compound & space group & system & method & remark & result \\
\hline
Ga2Al2PSb3 & Pmm2 & - & GAM & doubtful: the gap is so narrow that the bands may be inverted & CBM effective mass 0.04 m_0 \\
Nb₁₃Ti₃ & Amm2 & Hf on the Ti site (next to 12 Nb and 2 Ti), sublattice concentration 1/6 & SOGGA & - & density of states within about 0.4 eV of the Fermi energy 1.475 states/eV per atom \\